With G0W0@ωB97X-D3(BJ)//ωB97X-D3(BJ), we obtain for gaseous SiH(NH2) (name: amidohydridosilicon) a binding energy of the occupied level numbered 1 from the HOMO, degenerate sets counted once of 8.9 eV, a binding energy of the occupied level numbered 2 from the HOMO, degenerate sets counted once of 11.1 eV, a binding energy of the occupied level numbered 3 from the HOMO, degenerate sets counted once of 13.1 eV, a binding energy of the occupied level numbered 4 from the HOMO, degenerate sets counted once of 17.3 eV and a binding energy of the occupied level numbered 5 from the HOMO, degenerate sets counted once of 17.5 eV. Calculations on the reaction O-Ge(OEt)3* + H2O → O-Ge(OH)(OEt)2* + EtOH (co-reactant's ligand exchange; following O-H* + Ge(OEt)4 → O-Ge(OEt)3* + EtOH; the grafted Ge is bonded to one O of the surface) on α-cristobalite SiO2(101) with 4.9 single silanols per nm² (1.63 nm² cell) with transition-state theory on HSE06-D3(BJ)//r2SCAN+rVV10 (remark: r2SCAN+rVV10 missed its lab check on barriers; a higher saddle may lie on the way; the products lie above the transition state) yield a log10 of the gas-surface reaction rate per available site (s⁻¹) at a reactant partial pressure of 1 Torr and 100 °C of -2.5, a log10 of the gas-surface reaction rate per available site (s⁻¹) at a reactant partial pressure of 1 Torr and 200 °C of -1.9, a log10 of the gas-surface reaction rate per available site (s⁻¹) at a reactant partial pressure of 1 Torr and 300 °C of -1.4, a log10 of the gas-surface reaction rate per available site (s⁻¹) at a reactant partial pressure of 1 Torr and 400 °C of -1.1, a log10 of the first-order rate constant in s⁻¹ for barrier crossing from the adsorbed state at 100 °C of -0.4 and a log10 of the first-order rate constant in s⁻¹ for barrier crossing from the adsorbed state at 200 °C of 2.1.